First-principles data

According to RPBE at r²SCAN's lattice, Sc on Hf's site next to Si on Hf's site in monoclinic HfO2 [P21/c] (charge -1, C1 symmetry) has a mean distance from Si to 3 O neighbours (for the defect's Si) of 1.678 Å. According to RPBE at r²SCAN's lattice, F on O's site next to Si on Zr's site in monoclinic ZrO2 [P21/c] (charge -1, at a 4-fold site of O, C1 symmetry) has a mean distance from Si to 3 O neighbours (for the defect's Si) of 1.783 Å and a mean distance from F to 2 Zr neighbours (for the defect's F) of 2.217 Å. At the r2SCAN level, substitutional nitrogen on the oxygen site next to substitutional silicon on the gallium site in Ga1 In1 O4 Zn1 [No. 10] (Ga/Zn row ordering, q = 0, point group C1) shows a mean distance from Si to 3 O neighbours (for the defect's Si) of 1.677 Å, a bond length N-Si (at the defect) of 1.702 Å and a net spin moment of 0 μB. At the PBEsol at r²SCAN's lattice level, Hf on Al's site next to Si on Al's site in theta-Al2O3 [C2/m] (charge 0, Cs symmetry) shows a mean distance from Si to 3 O neighbours (for the defect's Si) of 1.728 Å.